1. Zn2SiO4 (amorphous), reaction Zn-O + H2O → Zn-OH + H-O of one molecule with one Zn-O bond, local geometry of one 1.88 Å bond selected for an energetically low transition state: target Zn linked to 5 O, outgoing O to 1 Si and 1 Zn at 145° relative to the reacting bond: r2SCAN+rVV10 (remark: a learned potential made the glass) calculated gap of the cell at Γ (before the molecule comes) 2.74 eV
2. amorphous silicon oxycarbide with 9% C and no H (modelled as Si42C10O64), reaction Si-O + HCl → Si-Cl + H-O of one molecule with one Si-O bond, at one 1.63 Å bond picked as typical, with the attacked Si bonded to 4 O, and the leaving O to 2 Si at an angle of 134° to the bond: PBE0-D3(BJ) on r2SCAN+rVV10 geometries (remark: the glass is a bond-switching model) calculated gap of the cell at Γ (before the molecule comes) 7.16 eV, calculated gap of the cell at Γ (with the molecule beside it, before it reacts) 7.20 eV